formula & space group & functional & hole mass (harmonic mean over directions) [m_e] \\
\hline
Al3As2Sb & No. 156 & r²SCAN & 0.257 \\